## baddeleyite-type hafnium dioxide, carbon replacing oxygen, O site with Hf coordination number 4 and average bond distance 2.20 Å, supercell moment 1 μB for charge +1, 0 μB for charge 0, metastable atomic arrangement for charge +1
r²SCAN results
remark: one charge is never the lowest (negative U); the spin is unsure; such values missed their lab check
energy released on relaxing charge state +1 from the equilibrium geometry of charge state 0 to its own: 1.14 eV
S (q = +1, from the q = 0 geometry): 32
1D effective phonon energy ħΩ, charge +1, +1/0 CCD: 30 meV
energy released on relaxing charge state 0 from the equilibrium geometry of charge state +1 to its own: 1.14 eV
S (q = 0, from the q = +1 geometry): 33
1D effective phonon energy ħΩ, charge 0, +1/0 CCD: 29 meV

## β-silicon nitride (P63/m, #176), titanium replacing silicon, spin-polarized, total moment 0 μB at charge state 0 and 1 μB at charge state -1
DD-r²SCAN results
remark: such values missed their lab check
energy released on relaxing charge state 0 from the equilibrium geometry of charge state -1 to its own: 0.82 eV
S (q = 0, from the q = -1 geometry): 10
1D effective phonon energy ħΩ, charge 0, 0/-1 CCD: 72 meV
energy released on relaxing charge state -1 from the equilibrium geometry of charge state 0 to its own: 0.81 eV
S (q = -1, from the q = 0 geometry): 10
1D effective phonon energy ħΩ, charge -1, 0/-1 CCD: 69 meV

## monoclinic IGZO (P2/m, #10), interstitial hydrogen complexed with tungsten replacing indium, ordered-cation cell, In site, coordination number 6 (O), d_avg = 2.19 Å, M = 1 μB (q = +3), M = 2 μB (q = +2)
r²SCAN results
remark: the pair isn't bound at some charges; from an extrapolated curve; such values missed their lab check
energy released on relaxing charge state +2 from the equilibrium geometry of charge state +3 to its own: 0.67 eV
S (q = +2, from the q = +3 geometry): 15

## gallium(III) nitride, molybdenum replacing gallium, spin-polarized, total moment 0 μB at charge state +3 and 1 μB at charge state +2
HSE results
remark: such values missed their lab check
energy released on relaxing charge state +3 from the equilibrium geometry of charge state +2 to its own: 0.62 eV
S (q = +3, from the q = +2 geometry): 11
1D effective phonon energy ħΩ, charge +3, +3/+2 CCD: 52 meV
energy released on relaxing charge state +2 from the equilibrium geometry of charge state +3 to its own: 0.63 eV
S (q = +2, from the q = +3 geometry): 11
1D effective phonon energy ħΩ, charge +2, +3/+2 CCD: 51 meV

## alpha-quartz silicon dioxide, beryllium replacing silicon, spin-polarized, total moment 0 μB at charge state 0 and 1 μB at charge state -1
DD-r²SCAN results
remark: the spin is unsure; a lower electronic state was found; such values missed their lab check
energy released on relaxing charge state 0 from the equilibrium geometry of charge state -1 to its own: 3.67 eV
energy released on relaxing charge state -1 from the equilibrium geometry of charge state 0 to its own: 5.42 eV

## 4H-silicon carbide, silver replacing silicon, hexagonal Si site, spin moment 1 μB in charge state -2 and 0 μB in charge state -3, metastable in charge state -3
HSE results
remark: such values missed their lab check
energy released on relaxing charge state -2 from the equilibrium geometry of charge state -3 to its own: 0.26 eV
S (q = -2, from the q = -3 geometry): 3.5
1D effective phonon energy ħΩ, charge -2, -2/-3 CCD: 63 meV
energy released on relaxing charge state -3 from the equilibrium geometry of charge state -2 to its own: 0.27 eV
S (q = -3, from the q = -2 geometry): 3.5
1D effective phonon energy ħΩ, charge -3, -2/-3 CCD: 66 meV

## monoclinic ZrO2 (P21/c), Ru on Zr's site, net spin 0 μB at charge -2 and 1 μB at charge -3
DD-r²SCAN results
remark: a lower electronic state was found; one charge is never the lowest (negative U); such values missed their lab check
energy released on relaxing charge state -2 from the equilibrium geometry of charge state -3 to its own: 2.45 eV

## alpha-Al2O3 (R-3c), interstitial O, net spin 1 μB at charge -1 and 0 μB at charge -2
HSE results
remark: one charge is never the lowest (negative U); such values missed their lab check
energy released on relaxing charge state -1 from the equilibrium geometry of charge state -2 to its own: 2.69 eV
S (q = -1, from the q = -2 geometry): 54
1D effective phonon energy ħΩ, charge -1, -1/-2 CCD: 45 meV
energy released on relaxing charge state -2 from the equilibrium geometry of charge state -1 to its own: 2.98 eV
S (q = -2, from the q = -1 geometry): 55
1D effective phonon energy ħΩ, charge -2, -1/-2 CCD: 50 meV

## silicon, substitutional tin complexed with substitutional platinum, spin-polarized, total moment 0 μB at charge state +2 and 1 μB at charge state +1
HSE results
remark: such values missed their lab check
energy released on relaxing charge state +2 from the equilibrium geometry of charge state +1 to its own: 0.13 eV
S (q = +2, from the q = +1 geometry): 9.6
1D effective phonon energy ħΩ, charge +2, +2/+1 CCD: 13 meV
energy released on relaxing charge state +1 from the equilibrium geometry of charge state +2 to its own: 0.14 eV
S (q = +1, from the q = +2 geometry): 11
1D effective phonon energy ħΩ, charge +1, +2/+1 CCD: 14 meV

## monoclinic HZO (Pc, #7), tungsten replacing hafnium, spin-polarized, total moment 3 μB at charge state -1 and 2 μB at charge state -2
DD-r²SCAN results
remark: one charge is never the lowest (negative U); from an extrapolated curve; such values missed their lab check
energy released on relaxing charge state -2 from the equilibrium geometry of charge state -1 to its own: 1.06 eV
S (q = -2, from the q = -1 geometry): 34

## monoclinic gallia, gallium vacancy, Ga site with O coordination number 4 and average bond distance 1.84 Å, supercell moment 1 μB for charge -2, 0 μB for charge -3, metastable atomic arrangement for charge -2
HISS results
remark: one charge is never the lowest (negative U); such values missed their lab check
energy released on relaxing charge state -2 from the equilibrium geometry of charge state -3 to its own: 1.37 eV
S (q = -2, from the q = -3 geometry): 40
1D effective phonon energy ħΩ, charge -2, -2/-3 CCD: 30 meV
energy released on relaxing charge state -3 from the equilibrium geometry of charge state -2 to its own: 1.59 eV
S (q = -3, from the q = -2 geometry): 40
1D effective phonon energy ħΩ, charge -3, -2/-3 CCD: 36 meV

## C (Fd-3m), Ni on C's site, net spin 2 μB at charge 0 and 3 μB at charge -1
HSE results
remark: the spin is unsure; such values missed their lab check
energy released on relaxing charge state 0 from the equilibrium geometry of charge state -1 to its own: 0.20 eV
S (q = 0, from the q = -1 geometry): 4.1
1D effective phonon energy ħΩ, charge 0, 0/-1 CCD: 48 meV
energy released on relaxing charge state -1 from the equilibrium geometry of charge state 0 to its own: 0.21 eV
S (q = -1, from the q = 0 geometry): 4.2
1D effective phonon energy ħΩ, charge -1, 0/-1 CCD: 50 meV

## zinc-blende SiGe, selenium replacing silicon, ordered-alloy cell, N↑ − N↓ equivalent to 0 μB with defect charge +2 and 1 μB with defect charge +1
HISS results
remark: such values missed their lab check
energy released on relaxing charge state +2 from the equilibrium geometry of charge state +1 to its own: 0.03 eV
S (q = +2, from the q = +1 geometry): 1.2
1D effective phonon energy ħΩ, charge +2, +2/+1 CCD: 28 meV
energy released on relaxing charge state +1 from the equilibrium geometry of charge state +2 to its own: 0.03 eV
S (q = +1, from the q = +2 geometry): 1.2
1D effective phonon energy ħΩ, charge +1, +2/+1 CCD: 28 meV

## CuAu-I ordered InGaAs2 (P-4m2), vacancy of In, net spin 2 μB at charge -1 and 1 μB at charge -2
r²SCAN results
remark: one charge would lose its carrier to a band; from an extrapolated curve; such values missed their lab check
energy released on relaxing charge state -1 from the equilibrium geometry of charge state -2 to its own: 0.10 eV
S (q = -1, from the q = -2 geometry): 8.8